formula  symmetry  theory  result
Rb3Cu2NiF9  C2, monoclinic  r2SCAN+U  minimum copper–fluorine bond distance d_min 1.89 angstrom; minimum nickel–fluorine bond distance d_min 1.97 angstrom; minimum rubidium–fluorine bond distance d_min 2.82 angstrom
CaLaY2Co  P4/mmm  r2SCAN  minimum lanthanum–cobalt bond distance d_min 2.65 angstrom; minimum yttrium–cobalt bond distance d_min 2.74 angstrom; minimum calcium–yttrium bond distance d_min 3.81 angstrom